First-principles data

harmonic transition-state theory on optB88-vdW//rev-vdW-DF2 gives the reaction MoO(acac)2* → MoO(acac)* + acac* on Mo(110) (acac: acetylacetonate) (remark: the same calculation in rev-vdW-DF2 missed its lab check on barriers; the barrier may be far too high, as the path may not begin at the reactant's lowest pose) a log10(k$_f$/s⁻¹) at 200 °C of 9.2, a log10(k$_f$/s⁻¹) at 300 °C of 10.0, a log10(k$_f$/s⁻¹) at 400 °C of 10.6 and a log10 of the reverse rate coefficient in s⁻¹ per surface site at 300 °C, for unit coverages of the reacting species of 1.7.

HSE06 on r2SCAN geometries gives an O atom (bonded to 3 In at 2.06 to 2.09 Å) in a-InZnO (In:Zn = 1:2) (non-defective cell, melt-quench realization 2) (remark: such values missed their lab check; a learned potential made the glass) a ¹⁷O C_Q of 5.53 MHz.

r2SCAN+rVV10 gives HCl adsorbed on silicon (100)-(2×1) terminated with one Br per dimer atom (molecular adsorption, coverage 0.85 nm⁻²) a d$_{min}$(H_ads···Br_surf), nonbonded of 2.93 angstrom and a maximum adsorption-induced Cl–H bond length change of 0.006 angstrom.

CCSD(T)//ωB97X-D3(BJ) predicts that the gas-phase dissociative ionization e⁻ + SiH2=NH → SiHNH⁺ (rearranged) + H + 2 e⁻ (parent molecule: silanimine) (remark: not checked against measurements) has a thermochemical reaction threshold ΔE(0 K) of 9.47 eV.

r²SCAN predicts that Br trapped at a vacancy in Rh (Fm-3m) (vacancies in equilibrium, under 1 bar of Br2, if no compound forms) (remark: not checked against measurements) has a log10 of the equilibrium concentration of dissolved Br in atoms per host atom at 100 °C of -42.9, a log10 of the equilibrium concentration of dissolved Br in atoms per host atom at 400 °C of -25.3 and a log10 of the equilibrium concentration of dissolved Br in atoms per host atom at 800 °C of -17.1.

scalar-relativistic LDA predicts that an isolated neutral Co–Ag atom pair (lowest-energy state found, zero impact parameter, as a function of c.m. collision energy) (remark: not checked against measurements) has a distance of closest approach r$_0$ at E = 1000 eV of 0.606 angstrom and a distance of closest approach r$_0$ at E = 3000 eV of 0.4336 angstrom.

PBEsol predicts that off-center C on Al's site in Al2Sc (Fd-3m) (remark: not checked against measurements) has a formation energy above that of the most favorable C site, at the Al-rich extreme where the formation energy of a native defect falls to zero of 1.49 eV, a formation energy above that of the most favorable C site, at the Sc-rich extreme where the formation energy of a native defect falls to zero of 0.53 eV and an E$_f$ − E$_f$,min for C sites at mid-range chemical potentials of 1.01 eV.

rev-vdW-DF2 gives solid Mo(C5H15N2Si)(NtBu)2Br (C5H15N2Si has SMILES CN(C)[N-][Si](C)(C)C) (disordered molecular solid treated as ordered, P21/c symmetry, primitive cell of 4 formula units, packing assumed from the corresponding tungsten compound) (remark: this method missed its lab check on differences between like compounds; this functional's sublimation energies depend on the pseudopotentials) a static sublimation energy without vibrational contributions of 116.3 kJ/mol, a molar enthalpy of sublimation at T = 298 K, taken as the electronic sublimation energy minus 2RT of 111.4 kJ/mol, a static sublimation energy without molecular relaxation of 122.6 kJ/mol and a negative of the monomer deformation energy in the crystal (−E$_{def}$) of -6.3 kJ/mol.

optB88-vdW//rev-vdW-DF2 predicts that CH$_3$N(CH$_3$)CH$_2$CHCH$_2$ on the Ni/Si-terminated (111) surface of NiSi (remark: the same calculation in rev-vdW-DF2 missed its lab check) has an energy of adsorption (negative = exothermic) of -2.40 eV and a reaction energy to form it from the gases CH$_4$, NH$_3$ and H$_2$ of 2.90 eV.

HSE06 gives Cu on Si's site in alpha-quartz SiO2 (P3221) (net spin 2 μB at charge -1 and 1 μB at charge -2) (remark: such barriers missed their lab check, and real ones can be far lower) an electron capture barrier from Marcus theory (initial charge state -1) of 1.38 eV.

r2SCAN+rVV10 predicts that a tetragonal P4mm PbZr$_{0.5}$Ti$_{0.5}$O$_3$(001) ferroelectric capacitor with Cu(001) electrodes under short-circuit boundary conditions (17 cation planes thick, ending in PbO, ordered alloy, fcc Cu strained to fit the film, single domain, planes counted from the interface that the polarization points away from) (remark: not checked against measurements; an interface reacted) has an out-of-plane polar cation–anion displacement δ$_z$ in cation plane 7 of 0.48 angstrom, an out-of-plane polar cation–anion displacement δ$_z$ in cation plane 8 of 0.36 angstrom, an out-of-plane polar cation–anion displacement δ$_z$ in cation plane 9 of 0.49 angstrom, an out-of-plane polar cation–anion displacement δ$_z$ in cation plane 10 of 0.36 angstrom, an out-of-plane polar cation–anion displacement δ$_z$ in cation plane 11 of 0.49 angstrom and an out-of-plane polar cation–anion displacement δ$_z$ in cation plane 12 of 0.36 angstrom.

r2SCAN-D4//ωB97X-D3(BJ) predicts that the gas-phase dissociation nBuOH → CH3CH2CH2CHOH + H (parent molecule: 1-butanol) (remark: not checked against measurements) has a bond dissociation energy at 0 K of 3.77 eV.

r²SCAN predicts that an O atom (bonded to 1 In and 2 Ga at 1.82 to 2.26 Å) in a-InGaO (In:Ga = 1:1) (non-defective cell, melt-quench realization 3) (remark: such values missed their lab check; a learned potential made the glass) has a ¹⁷O C_Q of 6.41 MHz and an asymmetry parameter of the nuclear quadrupole interaction of 0.21.

optB88-vdW//rev-vdW-DF2 predicts that CH$_2$CC on Ru(10-11) (remark: the same calculation in rev-vdW-DF2 missed its lab check) has a formation energy referenced to gas-phase CH$_4$ and H$_2$ of 2.54 eV.

r2SCAN-D4/SMD//B3LYP-D4 predicts that the reaction HCl + Y(OH)$_2$(OSi(OH)$_3$)(H$_2$O) → Si(OH)$_4$ + YCl(OH)$_2$(H$_2$O) in water (1 M undissociated species in pure water, implicit solvent only) (remark: checked against only a few measurements) has a ΔG of reaction (25 °C) of -59.0 kJ/mol.

CCSD(T) with measured sublimation enthalpies and rev-vdW-DF2's formation energy of the solid predicts that the 1:1 reaction of gaseous TiBr$_4$ and Si$_3$H$_8$ yielding solid TiSi plus 2 SiBr$_2$ and 4 H$_2$ in the gas phase has a change in enthalpy on reaction, ΔH, at 298 K of 2.25 eV.